First-principles data

Formula, Symmetry, Case, Functional, Remark, Work function [eV]
(10-10) CoNi3 surface, R-3m, d_slab = 4.2 Å, DFT (r2SCAN), -, 4.64
(100) BiTi3 surface, I4/mcm, d_slab = 10.7 Å, hybrid DFT (HSE06), -, 3.86
(110) Ba3Ca2Sr surface, P4/mmm, d_slab = 13.2 Å, WC, -, 1.04
PtSe4, -, two-dimensional structure, N12, -, 4.67
SnS2, -, "Sb substituting for S in a sheet, 1 in 24", DFT-PBEsol, doubtful, 5.93
CN2Nb6, -, "(10-10)-oriented slab, ~9 Å thick, indexed on the ordered crystal's axes, outermost Nb replaced by W", hybrid DFT (HSE06), -, 4.41
(111) In3Sn surface, Pm-3m, d_slab = 8.1 Å, DFT (LDA), doubtful, 4.16
Nb2RuAl3, -, "(10-10) film, about 13 Å thick (on the ordered crystal's own axes), with Ti for the outermost Al", DFT (r2SCAN), -, 3.90
RuIr, I41/amd, "(110) surface, 6.7 Å film", DFT (r2SCAN), -, 4.47
(110) AgSbSn surface, F-43m, d_slab = 9.5 Å, DFT-PBEsol, doubtful, 4.48
Y3PtAl3Ge2, P-62m, "(10-10) surface, 18.0 Å film", DFT-PBEsol, -, 2.98
(101) RhRuZr4 surface, P4/mmm, d_slab = 15.6 Å, DFT (LDA), -, 3.30
HfZrBiSb, P-3m1, "(11-20) surface, 10.3 Å film", DFT (r2SCAN), -, 3.97
(010) Hf2S3 surface, C2/m, d_slab = 21.2 Å, DFT-PBEsol, -, 4.07
(100) Ge2PdRuSr surface, I-4m2, d_slab = 8.4 Å, r2SCAN+SOC, -, 3.92
(10-11) AgCo2Sn4 surface, R-3m, d_slab = 7.1 Å, hybrid DFT (HSE06), -, 4.35
BaPtGe3, I4mm, "(100) surface, 4.6 Å film", r2SCAN+SOC, -, 3.66
(001) Ga2Ge4Ir4Sr surface, I-42m, d_slab = 13.4 Å, r2SCAN+SOC, -, 4.74
(010) Au4Ga2Y3 surface, C2/m, d_slab = 9.0 Å, DFT (r2SCAN), -, 4.02
La3RhNi2Sn3, -, "(10-10) film, about 13 Å thick (on the ordered crystal's own axes), with Y for the outermost La", hybrid DFT (HSE06), -, 3.19
(110) Fe5NbV4 surface, P4/mmm, d_slab = 4.0 Å, WC, doubtful, 4.12
(100) BiLaY surface, P4/nmm, d_slab = 4.6 Å, DFT (LDA), -, 3.08
zirconium monogermanide (ZrGe), Pnma, "(001) face, d_slab = 10.7 Å", DFT (LDA), -, 4.10
CuNiTe, -, "(001)-oriented slab, slab thickness of about 12 Å, surface indexed in the ordered cell", rVV10, -, 4.42
(110) MoPdV2 surface, P4/mmm, d_slab = 4.3 Å, r2SCAN+SOC, -, 4.40
(11-20) Co2Fe2Ni surface, R3m, d_slab = 6.2 Å, DFT-PBEsol, -, 4.41
(001) Hf2MgS4 surface, C2/m, d_slab = 16.4 Å, DFT (r2SCAN), -, 5.12
(0001) Ir2RhSc4 surface, R-3m, d_slab = 14.6 Å, v2-sregTM, -, 2.93
(100) AlPt8 surface, I4/mmm, d_slab = 12.4 Å, DFT (r2SCAN), -, 5.17
Y3Pd2, P4/mbm, "(100) surface, 7.7 Å film", HISS, -, 3.14
(10-10) Au2U surface, P6/mmm, d_slab = 16.6 Å, DFT-PBEsol, not the ground state, 4.76
(11-20) Ag2PdY3 surface, P-3m1, d_slab = 5.0 Å, DFT (r2SCAN), -, 3.12